Computed values

Q: What does PET-OMat-S (machine-learned potential) give for Al1 Mo1 (I41/amd)?
A: The relative energy E_rel (reference: C2/m structure) is -42.58 meV atom⁻¹.

Q: What does AM05 give for SrHOCl (P3m1) (remark: doubtful: it includes the strain energy of another functional's geometry)?
A: The relative energy E_rel (reference: C2/m structure) is 21.55 meV atom⁻¹.

Task: estimate the RPA@PBEsol result for Co1 Fe1 (R-3m) (remark: doubtful: it includes the strain energy of another functional's geometry).
Answer: relative energy E_rel (reference: C2/m structure) -155.0 meV atom⁻¹

Task: estimate the PBE0 result for stishovite (SiO2) (P42/mnm) (remark: doubtful: it includes the strain energy of another functional's geometry).
Answer: relative energy E_rel (reference: C2/m structure) -49.57 meV atom⁻¹

Q: What does HSE06 give for Pd1 Se4 Sn1 (C2/m) (starting from the P-1 structure) (remark: doubtful: it includes the strain energy of another functional's geometry)?
A: The relative energy E_rel (reference: C2/m structure) is 0.01 meV atom⁻¹.

Task: estimate the SevenNet-l3i5 (machine-learned potential) result for MoP2 (Pa-3).
Answer: relative energy E_rel (reference: C2/m structure) 389.9 meV atom⁻¹

Q: What does PET-OMAD-S (machine-learned potential) give for SbS2 (Pa-3) (remark: doubtful: it includes the strain energy of another functional's geometry)?
A: The relative energy E_rel (reference: C2/m structure) is 218.8 meV atom⁻¹.

Q: What does LDA give for As1 Sb1 (Fm-3m) (remark: doubtful: it includes the strain energy of another functional's geometry)?
A: The relative energy E_rel (reference: C2/m structure) is 17.09 meV atom⁻¹.

Q: What does PET-OMAD-S (machine-learned potential) give for SbSe2 (Pa-3) (remark: doubtful: it includes the strain energy of another functional's geometry)?
A: The relative energy E_rel (reference: C2/m structure) is 204.8 meV atom⁻¹.

Q: What does HSE06 give for Co1 Ge1 (P63/mmc) (starting from the P63/mmc structure) (remark: doubtful: it includes the strain energy of another functional's geometry)?
A: The relative energy E_rel (reference: C2/m structure) is 70.01 meV atom⁻¹.

Q: What does HSE06+D3(BJ) give for Cu2Te (Cmcm) (remark: doubtful: it includes the strain energy of another functional's geometry)?
A: The relative energy E_rel (reference: C2/m structure) is 135.4 meV atom⁻¹.

Q: What does RPA@r²SCAN give for O2 Sc1 (P42/mnm)?
A: The relative energy E_rel (reference: C2/m structure) is 423.8 meV atom⁻¹.

Task: estimate the PET-OMAD-S (machine-learned potential) result for lonsdaleite (C).
Answer: relative energy E_rel (reference: C2/m structure) -189.2 meV atom⁻¹

Task: estimate the rSCAN result for As2 Cr1 (Cmc21) (remark: doubtful: it includes the strain energy of another functional's geometry).
Answer: relative energy E_rel (reference: C2/m structure) 29.71 meV atom⁻¹

Task: estimate the MACE-MPA-0 (machine-learned potential) result for YO2 (Fm-3m).
Answer: relative energy E_rel (reference: C2/m structure) 254.6 meV atom⁻¹

Task: estimate the LDA result for O3 Sc2 (R-3c) (remark: doubtful: it includes the strain energy of another functional's geometry).
Answer: relative energy E_rel (reference: C2/m structure) -45.86 meV atom⁻¹

Task: estimate the r²SCAN+D3(BJ) result for CdI2-type SiS2.
Answer: relative energy E_rel (reference: C2/m structure) -131.1 meV atom⁻¹

Q: What does HSE06 give for CuAsSe4 (C2/c) (remark: doubtful: it includes the strain energy of another functional's geometry)?
A: The relative energy E_rel (reference: C2/m structure) is -67.50 meV atom⁻¹.

Task: estimate the revTPSS result for Ca1 Cu2 Sn2 (Cmcm) (remark: doubtful: it includes the strain energy of another functional's geometry).
Answer: relative energy E_rel (reference: C2/m structure) 51.94 meV atom⁻¹

Q: What does SevenNet-0 (machine-learned potential) give for Ge2 Ni1 (I4/mmm)?
A: The relative energy E_rel (reference: C2/m structure) is 252.5 meV atom⁻¹.

Task: estimate the HISS result for Al3 S4 (Fd-3m) (remark: doubtful: it includes the strain energy of another functional's geometry).
Answer: relative energy E_rel (reference: C2/m structure) -41.10 meV atom⁻¹

Task: estimate the RPA@r²SCAN result for O (Cmme) (remark: doubtful: it includes the strain energy of another functional's geometry).
Answer: relative energy E_rel (reference: C2/m structure) 207.0 meV atom⁻¹

Task: estimate the GFN1-xTB (tight binding) result for post-perovskite Ga2O3.
Answer: relative energy E_rel (reference: C2/m structure) 351.9 meV atom⁻¹

Q: What does optPBE-vdW give for rutile GeO2 (P42/mnm)?
A: The relative energy E_rel (reference: C2/m structure) is -134.2 meV atom⁻¹.

Q: What does RPA@r²SCAN give for As1 S2 (P-3m1) (remark: doubtful: it includes the strain energy of another functional's geometry)?
A: The relative energy E_rel (reference: C2/m structure) is 103.0 meV atom⁻¹.